First-principles data

AlIn3As4 (space group Cm); PET-OMat-S (machine-learned potential); V/N 28 A^3/atom